Computed values

Calculations on Ag₄Hg₂SSe₃Sn₂Te₄ (Cm, no. 8) with PET-OMAD-S (machine-learned potential) yield a Voigt–Reuss–Hill shear modulus of 12.48 GPa, a Hill-averaged Young's modulus of 34.31 GPa, a frequency of the highest optical mode at Γ in the computed cell of 289.2 cm^-1, an excess enthalpy over a mechanical mixture of Fmm2 Ag₂HgSnSe₂Te₂ and Fmm2 Ag₂HgSnS₂Te₂ of -0.417 meV atom⁻¹, a Poisson's ratio (Hill) of 0.374 and a longitudinal sound speed in the polycrystalline material of 3.094 km/s.
Calculations on CuMoNi₃Ru₃ (Pmm2, no. 25) with PET-OMat-S (machine-learned potential) yield a Voigt–Reuss–Hill shear modulus of 87.35 GPa, a Hill-averaged Young's modulus of 231.1 GPa, a frequency of the highest optical mode at Γ in the computed cell of 265.2 cm^-1, an excess enthalpy over a mechanical mixture of Pmm2 MoRu₄Ni₃ and Pmm2 MoCu₄Ni₃ of -16.87 meV atom⁻¹, a Poisson's ratio (Hill) of 0.323 and a longitudinal sound speed in the polycrystalline material of 5.683 km/s.
Calculations on Ba₇S₈Sr (P6̄m2, no. 187) with MACE-MPA-0 (machine-learned potential) yield a Voigt–Reuss–Hill shear modulus of 20.10 GPa, a Hill-averaged Young's modulus of 51.73 GPa, a frequency of the highest optical mode at Γ in the computed cell of 225.5 cm^-1, an excess enthalpy over a mechanical mixture of P63/mmc BaS and P63/mmc SrS of 8.023 meV atom⁻¹, a Poisson's ratio (Hill) of 0.287 and a longitudinal sound speed in the polycrystalline material of 4.039 km/s.
Calculations on Cu2ZnIn2Se4S (Cm) with MACE-MPA-0 (machine-learned potential) yield a Voigt–Reuss–Hill shear modulus of 20.89 GPa, a Hill-averaged Young's modulus of 55.60 GPa, a frequency of the highest optical mode at Γ in the computed cell of 280.8 cm^-1, an excess enthalpy over a mechanical mixture of Cm Cu₂ZnIn₂Se₅ and Cm Cu₂ZnIn₂S₅ of 1.644 meV atom⁻¹, a Poisson's ratio (Hill) of 0.331 and a longitudinal sound speed in the polycrystalline material of 3.967 km/s.
Calculations on Pb₃RuSn₅ (P6̄2m, no. 189) with MACE-MPA-0 (machine-learned potential) yield a Voigt–Reuss–Hill shear modulus of 13.53 GPa, a Hill-averaged Young's modulus of 37.50 GPa, a C11 of 67.98 GPa, a C12 of 48.99 GPa, a C13 of 47.11 GPa and a C33 of 69.50 GPa.
With PET-OMat-S (machine-learned potential), we obtain for PSbSnSr₂ (P2₁/m, no. 11) a Voigt–Reuss–Hill shear modulus of 12.43 GPa, a Hill-averaged Young's modulus of 32.77 GPa, a Poisson's ratio (Hill) of 0.318, a longitudinal sound speed in the polycrystalline material of 3.279 km/s, a transverse elastic wave velocity in the polycrystal of 1.693 km/s and a Debye temperature from elastic constants of 173.8 K.
Calculations on PdPt₄Zr (Cmcm, no. 63) with EAM (force field) yield a Voigt–Reuss–Hill shear modulus of 20.68 GPa, a Hill-averaged Young's modulus of 59.73 GPa, a Poisson's ratio (Hill) of 0.444, a longitudinal sound speed in the polycrystalline material of 3.535 km/s, a transverse elastic wave velocity in the polycrystal of 1.121 km/s and a Debye temperature from elastic constants of 149.4 K.
Calculations on Ag₄GeHg₂S₈Si (Pm, no. 6) with MACE-MPA-0 (machine-learned potential) yield a Voigt–Reuss–Hill shear modulus of 14.36 GPa, a Hill-averaged Young's modulus of 39.35 GPa, a frequency of the highest optical mode at Γ in the computed cell of 455.9 cm^-1, an excess enthalpy over a mechanical mixture of Pmn21 Ag₂HgSiS₄ and Pmn21 Ag₂HgGeS₄ of 0.618 meV atom⁻¹, a Poisson's ratio (Hill) of 0.370 and a longitudinal sound speed in the polycrystalline material of 3.642 km/s.